First-principles data

Formula, Symmetry, Case, Method, Remark, Result
4H-SiC, P63mc, "silicon vacancy (V_Si), 4H polytype, charge -1, spin 3/2, on the hexagonal site of Si, about C3v symmetry, nucleus: Si with 4 C at 1.83 to 1.91 Å, 1.83 Å from the atom with the most spin, mean of 9 alike", DD-PBE0 on HSE06 geometries, -, local spin population from Voronoi analysis 0.010 electrons
the gas-phase addition MoO2F2 + N2H4 → MoO(NH2NH)(OH)F2, -, -, transition-state theory with Eckart tunneling on CCSD(T)//ωB97X-D3(BJ), "not checked against measurements; may be far slower at low pressure; its basis overbinds saddles with such heavy atoms, so the barrier is probably too low", log10 of the bimolecular rate constant in cm³/(molecule·s) at 100 °C (high-pressure limit) -22.8; log10 of the bimolecular rate constant in cm³/(molecule·s) at 200 °C (high-pressure limit) -21.3; log10 of the bimolecular rate constant in cm³/(molecule·s) at 300 °C (high-pressure limit) -20.2; log10 of the bimolecular rate constant in cm³/(molecule·s) at 400 °C (high-pressure limit) -19.3
CH3CH2OH(ads) → CH2CH2OH(ads) + H(ads) on the W(110) surface, -, -, rev-vdW-DF2, not checked against measurements, "reaction energy relative to isolated adsorbed species, without coadsorbate interactions -0.59 eV"
HfO2, Pca21, Sc on Hf's site, DD-RSH-CAM, this method missed its lab check, highest stable charge state 1 e; lowest stable defect charge state -1 e
fcc Ir(111) / one sheet of graphene / fcc Ir(111) junction, -, "listed from the bottom up, matched at 13:16:13 surface cells, strained by up to 0.2%, each crystal's close-packed rows turned from the last one's by 14° then 14°, the two leads aligned, taking the sheet's zigzag rows", r²SCAN+rVV10, an idealized interface; a layer is distorted or partly rebuilt; a lower structure may exist, interlayer spacing (between the graphene and the upper Ir) 2.49 Å; shortest C-Ir distance (between the graphene and the upper Ir) 2.12 Å
a-In–Ga–Zn–O with cation ratio In:Ga:Zn = 3:1:1, -, "In atom (neighbours O at 1.97, 2.04, 2.09 and 2.10 Å; nearest metal In at 3.06 Å; 2.56 Å from the defect) at an O vacancy (charge +1; the missing O was bonded to 4 In; nearest metals In at 2.1 Å, In at 2.2 Å, In at 2.6 Å, In at 2.6 Å and In at 3.7 Å)", LAK on r²SCAN geometries, a learned potential made the glass; it may ionize in a larger cell; this form is never the stable one in HSE06, site-projected s spin magnetisation (PAW sphere) 0.003 electrons; p-electron spin moment of the atom within its PAW sphere -0.002 electrons; d spin density integrated over the atom's PAW sphere 0.000 electrons
sinoite (Si2N2O), -, "pair made of a substitutional phosphorus impurity at the silicon site and interstitial hydrogen (P_Si–H_i), charge -1, spin 1/2, about C1 symmetry, nucleus: P with 1 O at 1.63 Å and 1 N at 1.76 Å, part of the defect and with the most spin", HSE06 hybrid DFT, this charge is never the stable one, local spin population from Voronoi analysis 0.676 electrons; l = 0 projected spin population in the atom's PAW sphere 0.019 electrons; atomic p spin population ρp (PAW sphere) 0.409 electrons; d-projected spin magnetization within the atom's PAW sphere 0.009 electrons
surface-bound CoH(PF3)4 on silicon-terminated CoSi2(111), -, -, rev-vdW-DF2, -, longest Co-P bond length in the adsorbate 2.08 Å; longest F-P bond length in the adsorbate 1.58 Å; intra-adsorbate Co–H bond length 1.51 Å